Task: estimate the the study of a defect (r²SCAN, against HSE06's band edges, with one trapped carrier's self-interaction removed) result for Ca on Pr's site in Pr3VO7 (space group P63).
Answer: dopant's formation energy in mid-gap 0.50 eV

Q: What does r2SCAN meta-GGA give for the lutetium neptunium oxide LuNpO4 (space group R-3m, No. 166)?
A: The density is 10.66 g/cm³ and the cohesive energy is 6.94 eV/atom.

Q: What does r2SCAN meta-GGA give for an isolated O solute atom in tantalum molybdenum carbide TaMo4C5 (space group P63/mmc, No. 194)?
A: The heat of solution of O on C's site is -2.51 eV, the heat of solution of O on C's site at saturation is 1.35 eV and the change of volume by one atom of O on C's site is 0.0 Å³.

Q: What does G₀W₀@r²SCAN (with r²SCAN's spin-orbit coupling added) give for Li3TlCd6In2Te4Se8 (space group P-4)?
A: The calculated least direct gap by G0W0 with spin-orbit coupling is 1.59 eV and the calculated excess of the least direct gap over the band gap by G0W0 with spin-orbit coupling is 0.00 eV.

Task: estimate the r2SCAN meta-GGA result for Ac4Be3O9 (space group P21).
Answer: density 7.93 g/cm³ and cohesive energy 6.53 eV/atom

Task: estimate the r2SCAN meta-GGA result for NaLi2In3Rh4F24 (space group R-3, No. 148).
Answer: shear modulus 25 GPa and Young's modulus 64 GPa

Q: What does r2SCAN meta-GGA give for Ta2Be17 intermetallic (space group R-3m, No. 166)?
A: The magnetic moment is 0.0 μB per atom.

Q: What does HSEsol give for LuSc22MoSe24S24 (space group P1) (remark: the magnetic order is undecided)?
A: The largest atomic moment is 1.87 μB and the magnetisation is 0.02 T.

Task: estimate the HSE06 hybrid DFT result for tetragonal TlF (space group P4/nmm).
Answer: calculated band gap 3.1 eV

Task: estimate the HSE06 hybrid DFT result for Ag3ScSb2S6 (space group R3, No. 146).
Answer: calculated least direct gap 2.37 eV

Task: estimate the r2SCAN meta-GGA result for a Ba2RhHO2(001) slab (space group Immm, No. 71).
Answer: surface energy 0.5 J/m²

Task: estimate the RPBE result for the (110) surface of CaHg2In (space group Fm-3m) (remark: relaxed again to a volume 14% larger than its try's).
Answer: adsorption energy of O by RPBE 0.15 eV, adsorption energy of CO by RPBE -0.32 eV and adsorption energy of O less that of CO by RPBE 0.47 eV

Task: estimate the r²SCAN+rVV10 result for the (010) surface of BeZnAsI (space group Cc) (against: water) (remark: a learned potential puts a cut that couldn't be used 0.08 J/m² lower).
Answer: semilocal ionisation energy 5.66 eV and semilocal electron affinity 3.30 eV

Q: What does r2SCAN meta-GGA give for LaPd3Be2 (space group P6/mmm)?
A: The bulk modulus is 130 GPa.

Q: What does r²SCAN+U, scaled to measurement give for ordered Sr0.4Ca0.6F2 (space group R-3m, No. 166) (ion: Mn2+)?
A: The energy of Mn²⁺'s emission from r2SCAN+U is 2.43 eV.

Task: estimate the DFT (PBEsol) result for the lanthanum beryllium silicide La2Be30Si3 (space group P-6, No. 174).
Answer: volume 10 Å³ per atom

Q: What does a learned potential, harmonic, on a structure that the potential relaxed and DFT didn't give for the rhodium niobium sulfide RhNb7S16 (space group Pmma, No. 51)?
A: The lowest optical phonon at Γ (negative if imaginary) by a learned potential is 35 cm⁻¹, the highest phonon at Γ without the LO shift by a learned potential is 419 cm⁻¹, the lowest phonon among the waves that double the cell (negative if imaginary) by a learned potential is 25 cm⁻¹, the most imaginary phonon (negative, or 0 if there is none) by a learned potential is 0 cm⁻¹, the top of the phonon spectrum by a learned potential is 419 cm⁻¹ and the mean phonon frequency by a learned potential is 256 cm⁻¹.

Task: estimate the r²SCAN+U+rVV10 result for CoTeO3 (cobalt tellurite) (space group R-3, No. 148).
Answer: volume 15 Å³ per atom

Q: What does r2SCAN meta-GGA give for a NaLiHfZr3N6(2-1-13) slab (space group P3112, No. 151)?
A: The surface energy is 1.4 J/m².

Task: estimate the DFT-LDA result for AlB2-type yttrium disilicide.
Answer: formation energy -0.6 eV per atom

Task: estimate the r2SCAN meta-GGA result for the magnesium thallium arsenide MgTlAs (space group P4/nmm, No. 129).
Answer: volume 26 Å³ per atom

Task: estimate the r2SCAN meta-GGA result for the strontium scandium oxide Sr3Sc4O9 (space group R3, No. 146).
Answer: shear modulus 66 GPa and Young's modulus 171 GPa

Q: What does DFT (PBEsol) give for CsTi6O6N3 (space group P-31m)?
A: The volume is 14 Å³ per atom.

Q: What does r²SCAN+rVV10 give for Ca3GeTe4 (space group R3m, No. 160)?
A: The volume is 31 Å³ per atom.